Calculations on FePbF₆ (R-3) (in the unit cell of FeSnF₆) with PET-OMat-S (machine-learned potential) yield a softest optical mode frequency at q = 0 (negative if unstable) of 86.54 1/cm.